Computed values

* K2O3S (P-3m1, no. 164): r2SCAN+rVV10 compression modulus 37 GPa
* Au2HgS2 (Cmce, no. 64): r2SCAN+rVV10 ΔEf -0.1 eV atom⁻¹
* HfLuNO2 (P2_1/m, no. 11): HSE06 calculated Eg^dir 4.58 eV, ρ 10.46 g/cm³
* O3Tc (P6/mmm, no. 191): r2SCAN V/N 14 Å³ per atom